Computed values

cubic caesium lead chloride
functional: PBEsol
Poisson's ratio (Voigt–Reuss–Hill average): 0.325
polycrystalline longitudinal elastic wave velocity vl: 3.040 km s⁻¹
speed of sound (shear waves, polycrystal): 1.549 km s⁻¹
ΘD (elastic): 157.2 K
expt.: Poisson's ratio = 0.373 (cubic perovskite, single crystal, 323 K, isotropic Hill average from single-crystal elastic constants, ultrasonic pulse), longitudinal speed of sound = 2.594 km/s (cubic perovskite, 323 K, isotropic Hill average from single-crystal constants, pulse ultrasonic elastic constants), transverse speed of sound = 1.166 km/s (cubic perovskite, 323 K, isotropic Hill average from single-crystal constants, pulse ultrasonic elastic constants), Debye temperature = 119 K (cubic perovskite, single crystal, 323 K, from elastic constants, isotropic Hill average from single-crystal elastic constants, ultrasonic pulse)

Al2Cu7Ga2 (No. 187)
functional: MACE-MPA-0 (machine-learned potential)
isotropic shear modulus μ (Hill approximation): 41.06 GPa
Young's modulus E in the Hill approximation: 109.6 GPa
elastic constant C11: 190.3 GPa
elastic constant C12: 100.0 GPa
elastic constant C13: 48.78 GPa
elastic constant C33: 220.3 GPa

As7GaIn6 (No. 160)
functional: PET-MAD-S 1.6 (machine-learned potential)
elastic constant C44: 22.33 GPa
Poisson's ratio (Voigt–Reuss–Hill average): 0.302
calculated Vickers hardness (empirical relation): 3.874 GPa
polycrystalline longitudinal elastic wave velocity vl: 4.054 km s⁻¹
speed of sound (shear waves, polycrystal): 2.158 km s⁻¹
ΘD (elastic): 237.5 K

Ga2InP3 (No. 156), +1.5% (0001) biaxial strain
functional: PBEsol+D3(BJ)
electron effective mass: 0.09 m0

O8TaTi2Zr (No. 35)
functional: r²SCAN
calculated bandgap energy: 0.00 eV

GeMn6Si (No. 123)
functional: LDA
remark: not the ground state
total magnetic moment per atom: 1.20 μ_B/atom

Ga2GeTe4 (No. 119), cell parameters taken from GeSc2Te4
functional: PBEsol
calculated bandgap energy: 0.00 eV

Ba3HfTi2O9 (Amm2)
functional: MACE-MPA-0+D3(BJ) (machine-learned potential)
isotropic shear modulus μ (Hill approximation): 84.94 GPa
Young's modulus E in the Hill approximation: 209.4 GPa
Poisson's ratio (Voigt–Reuss–Hill average): 0.232
polycrystalline longitudinal elastic wave velocity vl: 6.032 km s⁻¹
speed of sound (shear waves, polycrystal): 3.562 km s⁻¹
ΘD (elastic): 490.7 K

FeMnNi6 (No. 123), +2% (001) biaxial strain
functional: MEAM (force field)
V/N: 11.5 A^3/atom

N2OZr2 (No. 139)
functional: PBEsol
remark: doubtful
electron effective mass: 0.32 m0

zinc-blende gallium bismide
functional: PBE+D3
Poisson's ratio (Voigt–Reuss–Hill average): 0.278
polycrystalline longitudinal elastic wave velocity vl: 3.135 km s⁻¹
speed of sound (shear waves, polycrystal): 1.740 km s⁻¹
ΘD (elastic): 180.0 K

HgMgS2 (No. 115), -3.6% (001) biaxial strain
functional: PBE
ΔE vs. the undeformed cell: 10.44 meV/atom
mean in-plane stress (negative in compression): -1.884 GPa

MoTe4W (No. 12), ε = +1.5% along [010], all other strain components zero
functional: rev-vdW-DF2
hole eff. mass (directional harmonic avg.): 1.424 m0
ΔE vs. the undeformed cell: 2.114 meV/atom
σ_uniaxial (tensile > 0): 1.826 GPa

O8SiSn3 (No. 10)
functional: MACE-MPA-0 (machine-learned potential)
V/N: 11.4 A^3/atom

Au2Sb (No. 129), cell parameters taken from Cu2Sb
functional: PW91
calculated bandgap energy: 0.00 eV

Se6Ta3Te2W (No. 156)
functional: r²SCAN
remark: doubtful
N(E) within ~0.4 eV of EF: 0.523 states/eV per atom

W3Ta4 (R3m)
functional: PBEsol
calculated density: 17.54 g/cm³
average distance from each atom to its closest neighbor: 2.750 Å
lattice constant a: 3.023 Å
c: 45.76 Å
⟨d⟩ from the Ta site to its 12 NNs: 2.929 Å

SnPtSe4, sheet, -2% biaxial strain in its plane
functional: LDA
calculated bandgap energy: 0.62 eV

IK10N3 (No. 187), +1.2% axial strain in the [0001] direction
functional: revPBE
ΔE vs. the undeformed cell: 0.381 meV/atom
σ_uniaxial (tensile > 0): 0.237 GPa

HfMo2N6W3 (No. 12), -1.2% (001) biaxial strain
functional: PBE
N(E) within ~0.4 eV of EF: 0.375 states/eV per atom
ΔE vs. the undeformed cell: 7.024 meV/atom
mean in-plane stress (negative in compression): -8.497 GPa

GeMgN4Pb2 (No. 39)
functional: PBEsol
N(E) within ~0.4 eV of EF: 0.274 states/eV per atom
energy relative to the ordered I-4 structure: 12.48 meV/atom

AgCr2CuO4 (No. 12)
functional: WC+U
remark: doubtful
electron effective mass: 0.70 m0

RbCl (rubidium chloride) (No. 221), +1.2% (110) biaxial strain
functional: PBEsol
min. optical phonon freq. at Γ (imag. as negative): 89.63 cm-1
average ε∞: 2.730
long-wavelength refractive index n∞ averaged over polarisation directions: 1.652
expt.: unstrained RbCl (cubic, Fm-3m): refractive index = 1.4936 (at 589 nm); unstrained RbCl (rock-salt, Fm-3m): electronic permittivity = 2.19 (square of optical refractive index)

CsCl-type AlIr
functional: MACE-MPA-0 (machine-learned potential)
bulk modulus B: 266 GPa